Simulation summary

Q: What does DFT (r2SCAN) give for the (201) surface of Sc3TaFe8 [P-4m2]?
A: The surface energy is 2.37 J m-2.

Q: What does DFT (r2SCAN) give for the (111) surface of FePd13 [C2/m]?
A: The surface energy is 1.63 J m-2.

Task: estimate the r²SCAN+D4 result for a (011) slab of Bi2Au5Sb4 [C2/c].
Answer: surface energy 0.60 J m-2

Q: What does DFT (r2SCAN) give for a (110) slab of Y3Ge8 [Immm]?
A: The surface energy is 0.80 J m-2.

Q: What does DFT (r2SCAN) give for a (211) slab of L12 PtNi3 [Pm-3m]?
A: The surface energy is 2.23 J m-2.

Task: estimate the DFT (r2SCAN) result for a (201) slab of Pd6Fe [C2/m].
Answer: surface energy 1.84 J m-2

Q: What does DFT (r2SCAN) give for a (211) slab of LaCa3O4 [Pm-3m]?
A: The surface energy is 0.85 J m-2.

Task: estimate the DFT (r2SCAN) result for a (001) slab of In14Cd9GeS32 [C2/m].
Answer: surface energy 0.43 J m-2

Q: What does DFT (r2SCAN) give for a (100) slab of PtTa [Pmma]?
A: The surface energy is 2.40 J m-2.

Q: What does DFT (r2SCAN) give for a (100) slab of OsFe [Pm-3m]?
A: The surface energy is 3.20 J m-2.

Task: estimate the r²SCAN+D4 result for a (10-12) slab of TaLu2S6 [P-31m].
Answer: surface energy 0.20 J m-2

Q: What does DFT (r2SCAN) give for a (001) slab of Ca23HgSb8B8O24 [P1] (remark: may be polar)?
A: The surface energy is 0.76 J m-2.